crystal, case, theory, d(In–As) at the TS (bond formed) [Å], d(C–As) at the TS (bond formed) [Å], "R(In-C) in the transition-state geometry, bond broken [Å]", lower bound on the imaginary frequency of the transition state [cm-1]
clean GaAs(001)-c(4×4)β surface, "reaction In(CH3)3(g) → In(CH3)2* + CH3* (dissociative adsorption) at the two atoms of one dimer (bare As and bare As), the dimer is the middle one of its block, 1.28 nm² cell", r2SCAN+rVV10, 4.35, 2.36, 2.54, 233